Computed values

compound, symmetry, theory, work function [eV]
RbTi4N5, R-3m, "r2SCAN, for its lowest face", 2.53